First-principles data

Task: estimate the HSE06 hybrid DFT result for a sulfur atom occupying an oxygen lattice site (next to 1 Cd and 5 Mg) in Mg3CdO4 (Cmmm) (1 out of 16).
Answer: cell length a 6.258 angstrom, lattice parameter b 8.929 angstrom, lattice parameter c 3.103 angstrom, doped-site bond distance d_avg, averaged over the 6 nearest neighbours 2.388 angstrom and change in cell volume per atom 4.986 %

Task: estimate the r2SCAN meta-GGA result for In7AsSb6 (R3m).
Answer: cell length a 4.594 angstrom and lattice parameter c 78.72 angstrom

Task: estimate the HSE06 hybrid DFT result for an arsenic atom occupying an oxygen lattice site in ZrSiO4 (I41/amd) (1 out of 32).
Answer: cell length a 6.698 angstrom, lattice parameter c 6.032 angstrom, avg. dopant–NN distance 2.133 angstrom and change in cell volume per atom 3.562 %

Q: What does r2SCAN meta-GGA give for Ga3AlNP3 (R3m)?
A: The cell length a is 3.706 angstrom and the lattice parameter c is 37.04 angstrom.